First-principles data

At the r²SCAN level, NbMo5 [Cmmm] shows a resistivity at 300 K (a) of 5.4 μΩ cm, a resistivity at 300 K (b) of 5.9 μΩ cm and a resistivity at 300 K (c) of 5.8 μΩ cm.
At the r²SCAN level, the Ga 2p core level of Gd3GaO6 [Cmc21] (reference: gallium, in space group 64) shows a binding energy from the valence band top of 1115.15 eV, a binding energy shift of -1.25 eV, an initial state part of the shift of -3.17 eV and a screening part of the shift of 1.92 eV.